First-principles data

Compound  System  Method  Remark  log₁₀ of the uptake-rate ratio of TiSi2(001) to SiO2 at 150 °C
TiSi2(001) (C54, bare) vs. SiO2 (amorphous, 4.1 OH/nm²)  initial uptake of (1-ethyl-1,4-cyclohexadiene)(ethylbenzene)ruthenium with no inhibitor, 10 Pa precursor partial pressure  transition-state theory on optB88-vdW//r²SCAN+rVV10 (no better than guessing on published processes)  r2SCAN+rVV10 missed its lab check on sticking probabilities; first steps on ideal surfaces, not a film's selectivity; one patch of a glass that a learned potential made; the reference surface relaxed to a lower form; the slab has a lower form; this approach missed its lab check on selectivity; uptake on SiO2 is rough; uptake on TiSi2(001) may be too high  0.9